DFT results

theta-aluminum oxide, (001)-plane biaxial strain: +3%, cell clamped out of plane | rigid-ion Morse (force field) | lowest optical phonon at the zone centre (negative if imaginary): 175.4 cm⁻¹
YSc2In2N5 in R-3m, +1.6% biaxial strain in the (0001) plane, other dimensions held | PBE | hole mass (harmonic mean over directions): 0.426 m_e